Within PET-MAD-S 1.6 (machine-learned potential), InGa2Al3P6 [Cm] is found to have a longitudinal speed of sound in a polycrystal of 6.319 km/s, a transverse speed of sound in a polycrystal of 3.612 km/s and an elastic Debye temperature of 431.7 K. InGaAl10As12 [Amm2] was studied in SevenNet-l3i5 (machine-learned potential), where its longitudinal speed of sound in a polycrystal equals 5.166 km/s, its transverse speed of sound in a polycrystal equals 2.804 km/s and its elastic Debye temperature equals 322.4 K. Within GGA-PBEsol, ordered Hf0.25Zr0.75PtGe [P-43m] is found to have a longitudinal speed of sound in a polycrystal of 4.743 km/s, a transverse speed of sound in a polycrystal of 2.438 km/s and an elastic Debye temperature of 303.9 K. kappa-Fe3AlC was studied in r²SCAN (remark: doubtful), where its longitudinal speed of sound in a polycrystal equals 6.829 km/s, its transverse speed of sound in a polycrystal equals 3.764 km/s and its elastic Debye temperature equals 563.2 K. Within PET-MAD-S 1.6 (machine-learned potential), SnGeSi10 [Pm] is found to have a longitudinal speed of sound in a polycrystal of 6.938 km/s, a transverse speed of sound in a polycrystal of 4.036 km/s and an elastic Debye temperature of 480.1 K. Within GGA-PBE, zinc-blende CdS is found to have a longitudinal speed of sound in a polycrystal of 4.096 km/s, a transverse speed of sound in a polycrystal of 1.946 km/s and an elastic Debye temperature of 219.7 K. As measured, CdS (P63mc) has a longitudinal speed of sound of 4.5 km/s (single crystal, 300 K, piezoelectrically active mode) and a transverse speed of sound of 1.79 km/s. As measured, CdS (wurtzite, P63mc) has a Debye temperature of 219.32 K (from elastic constants). sphalerite-type CdSe was studied in GGA-PBEsol, where its longitudinal speed of sound in a polycrystal equals 3.612 km/s, its transverse speed of sound in a polycrystal equals 1.666 km/s and its elastic Debye temperature equals 183.5 K. Experiment gives CdSe (P63mc) a longitudinal speed of sound of 3.63 km/s, a transverse speed of sound of 1.59 km/s and a Debye temperature of 181 K. NaLiSi4N6 [Cm] was studied in GGA-PBEsol, where its longitudinal speed of sound in a polycrystal equals 10.39 km/s, its transverse speed of sound in a polycrystal equals 6.181 km/s and its elastic Debye temperature equals 938.1 K.